Simulation summary

Crystal & Space group & Case & Functional & Remark & Result \\
\hline
Y2InGaO6 & R3 & - & GGA-PBEsol & - & volumetric mass density 5.983 g/cc; average nearest-neighbor distance 2.077 Å; cell length a 5.494 Å; c lattice constant 14.60 Å; mean Y-site bond distance (CN = 6) 2.262 Å \\
berlinite (AlPO4) & - & ε_biax = -0.8% in the (11-20) plane & MACE-MPA-0 (machine-learned potential) & - & energy difference ΔE with respect to the unstrained lattice 0.402 meV atom⁻¹; mean in-plane stress σ_∥ (positive = tensile) -0.578 GPa \\
Sn3Si & P3m1 & -0.75% uniaxial strain along [0001] & GGA-PBEsol & - & theoretical band-gap energy 0.00 eV \\
NbMoN2 & P-3m1, #164 & - & GGA-PBEsol & - & volume per atom 10.2 Å³/atom \\
wurtzite Si0.5Ge0.5 & P63mc, #186 & - & GFN1-xTB (tight binding) & - & Debye temperature from elastic constants 376.8 K \\
2H-WTe2 & - & - & rev-vdW-DF2 & without LO-TO splitting & top zone-centre optical mode 235 cm-1 \\
BiNbSe4 & Cm, #8 & - & SCAN & - & volume per atom 27.1 Å³/atom \\
InGaScAlO6 & Cm & +3% uniaxial strain along [010] & LDA & doubtful: it includes the strain energy of another functional's geometry & energy difference ΔE with respect to the unstrained lattice 12.02 meV atom⁻¹ \\